We ran HSE06 ΔSCF on r2SCAN geometries on a Ga atom (neighbours O at 1.80, 1.80, 1.86 and 1.97 Å; nearest metal Zn at 2.96 Å; 2.42 Å from the defect) at interstitial H (charge +1; as a hydroxyl; nearest metals Ga at 2.4 Å, In at 2.6 Å, Zn at 2.8 Å, Ga at 3.2 Å and Zn at 3.3 Å) in a-InGaZnO<sub>4</sub> at a low density of 4.75 g/cm³ (remark: not checked against measurements; a learned potential made the glass; without the cell's charged background, about 0.2 eV higher per unit of positive charge) and found that its core-level Ga 2p binding-energy shift (relative to its element's mean in the defect-free film) is 0.34 eV.
We ran PBEsol ΔSCF on r2SCAN geometries on the H-Si pair (H<sub>i</sub>–Si<sub>Ga</sub>) in monoclinic gallium(III) oxide (charge 0, on the Ga site with 4 O at 1.84 to 1.87 Å, atom: Ga with 1 H at 1.74 Å and 4 O at 1.86 to 1.93 Å, 1.7 Å from the defect) (remark: such values missed their lab check, which had only other elements) and found that its core-level Ga 2p binding-energy shift (relative to the same site in the perfect crystal) is -0.24 eV and its core-level Ga 2p binding-energy shift (relative to the mean over Ga's sites in the perfect crystal) is -0.17 eV.